First-principles data

PBE+D3 gives bismuth antimonide (#186) (remark: doubtful) a density of states N(E) averaged over approximately EF ± 0.2 eV of 0.236 states/eV per atom and a mean magnitude of the group velocity on the Fermi surface of 3.259 10⁵ m/s.

DFT-LDA gives CGe3Si4 (#38) a density of states N(E) averaged over approximately EF ± 0.2 eV of 0.105 states/eV per atom.

RPBE+D3 predicts that Ag2I3 (#167) has a density of states N(E) averaged over approximately EF ± 0.2 eV of 1.093 states/eV per atom.

r²SCAN gives Ag6InSi (#123) (+0.5% biaxial strain in the (001) plane) a density of states N(E) averaged over approximately EF ± 0.2 eV of 0.282 states/eV per atom, a strain energy per atom of -0.007 meV per atom and a ⟨σ∥⟩ (tension positive) of 0.380 GPa.

r²SCAN predicts that cubic perovskite lanthanum cobaltate has a density of states N(E) averaged over approximately EF ± 0.2 eV of 0.762 states/eV per atom and a spin polarisation in the vicinity of the Fermi level of -79.32 %.

r²SCAN predicts that WC (P63mc) (+1% biaxial strain in the (0001) plane) (remark: doubtful) has a density of states N(E) averaged over approximately EF ± 0.2 eV of 0.385 states/eV per atom.

GGA-PBEsol predicts that CoFeNi (#107) has a density of states N(E) averaged over approximately EF ± 0.2 eV of 1.143 states/eV per atom, a mean magnitude of the group velocity on the Fermi surface of 2.561 10⁵ m/s, a spin polarisation in the vicinity of the Fermi level of -68.25 % and a largest local magnetic moment (spin contribution) of 2.564 Bohr magnetons.

GGA-PBEsol predicts that IrPtCu6 (P-6m2) has a density of states N(E) averaged over approximately EF ± 0.2 eV of 0.612 states/eV per atom.

r²SCAN predicts that MoRu3Si3Zr2 (#38) (+2% uniaxial strain along [100], other dimensions held) has a density of states N(E) averaged over approximately EF ± 0.2 eV of 0.553 states/eV per atom, a strain energy per atom of 4.924 meV per atom and a uniaxial stress (tension positive) of 5.223 GPa.

DFT-LDA predicts that A15 AuV3 has a density of states N(E) averaged over approximately EF ± 0.2 eV of 1.785 states/eV per atom.

WC gives Heusler MnPd2Ge (Fm-3m) a density of states N(E) averaged over approximately EF ± 0.2 eV of 0.503 states/eV per atom, a mean magnitude of the group velocity on the Fermi surface of 5.568 10⁵ m/s, a spin polarisation in the vicinity of the Fermi level of -10.40 % and a largest local magnetic moment (spin contribution) of 3.785 Bohr magnetons.

r²SCAN gives CoAgAl (F-43m) (remark: not the ground state) a density of states N(E) averaged over approximately EF ± 0.2 eV of 0.950 states/eV per atom, a mean magnitude of the group velocity on the Fermi surface of 3.806 10⁵ m/s, a spin polarisation in the vicinity of the Fermi level of -59.60 % and a largest local magnetic moment (spin contribution) of 1.973 Bohr magnetons.